DFT results

DFT (PBEsol) run on Sc3Co2Pd(110) slab (P4/mmm), t_film = 8.9 Å finished: theoretical band gap = 0.00 eV
vdW-DF2 run on NaFeO6I(11-20) slab (P312), t_film = 5.0 Å (remark: doubtful: it includes the strain energy of another functional's geometry) finished: surface energy = 0.86 J/m2
DFT (PBEsol) run on ScSnO2 (R-3m), (11-20) surface, 4.8 Å film (remark: doubtful) finished: work function = 3.92 eV
DFT (PBEsol) run on Li2AgMnCl6 (P1) finished: shear modulus (Hill average) = 12.12 GPa, Young's modulus (Hill average) = 32.07 GPa, largest spin moment on one atom = 3.628 μB, Poisson's ratio (Hill average) = 0.323
hybrid DFT (HSE06) run on MgSc3Fe2(101) slab (P4/mmm), t_film = 11.9 Å (remark: doubtful: it includes the strain energy of another functional's geometry) finished: surface energy = 0.19 J/m2
hybrid DFT (HSE06) run on MgBeSn2As4 (I-4), (100) surface, 11.6 Å film finished: mean distance to the nearest neighbour = 2.409 Å, distance between the film's outermost nuclei = 11.61 Å, shortest distance between two atoms = 2.242 Å
PET-OMat-S (machine-learned potential) run on LaCoC2 (Amm2), cobalt-site ruthenium, on 1 of 8 sublattice sites finished: substitution energy = 0.49 eV
DFT (r2SCAN) run on Ca2GaAl2 (C2/m), neutral vacancy on the calcium sublattice (15-fold site), supercell size: 30 atoms finished: mean outward shift of the defect site's first shell of neighbours = -0.037 Å, largest shift of a host atom = 0.139 Å
r²SCAN+SOC run on Ta4V4Ga3Ge (P2/m) finished: volume = 15.1 Å³/atom
r²SCAN+D3(BJ) run on magnesium aluminate spinel (Fd-3m), magnesium-site tin, on 1 of 8 sublattice sites (remark: doubtful: it includes the strain energy of another functional's geometry) finished: substitution energy = 6.80 eV
DFT (r2SCAN) run on TlMnVCl6(11-20) slab (P312), t_film = 9.5 Å finished: mean distance to the nearest neighbour = 2.417 Å, distance between the film's outermost nuclei = 9.484 Å, shortest distance between two atoms = 2.225 Å
LC-ωPBE run on MnHgC4N4Se4 (P1), selenium-site phosphorus, on 1 of 8 sublattice sites finished: largest spin moment on one atom = 4.207 μB